DFT results

| Formula | Functional | Remark | ΔE of reaction with adsorbates at infinite separation [eV] |
|---|---|---|---|
| *RuF5 + *B → *RuF4 + *BF on Ru(0001) | optB88-vdW//rev-vdW-DF2 | this method puts whole depositions too far uphill | -1.76 |